| crystal | system | functional | remark | core-level In 3d binding-energy shift (relative to its element's mean in the defect-free film) [eV] |
|---|---|---|---|---|
| amorphous InGaZnO4 generated with a cooling rate of 270 K/ps | In atom (with a share of the trapped electrons; neighbours O at 2.09, 2.14, 2.15 and 2.44 Å; nearest metal In at 2.86 Å; 2.17 Å from the defect) at an O vacancy (charge 0; the missing O was bonded to 2 In and 1 Ga; nearest metals In at 1.0 Å, In at 2.2 Å, Ga at 2.9 Å, Ga at 3.4 Å and Zn at 3.7 Å) | HSE06 ΔSCF on r²SCAN geometries | not checked against measurements; a learned potential made the glass; the structure isn't a minimum in HSE06 | -0.60 |